* LaMnSi (P4/nmm): PBEsol+DMFT largest lasting moment of a d shell in the paramagnet 2.189 μB, largest instantaneous moment of a d shell 2.780 μB
* TaCoGe (P6_3mc): PBEsol+DMFT largest lasting moment of a d shell in the paramagnet 0.050 μB, largest instantaneous moment of a d shell 1.390 μB, mass enhancement of the quasiparticles 1.198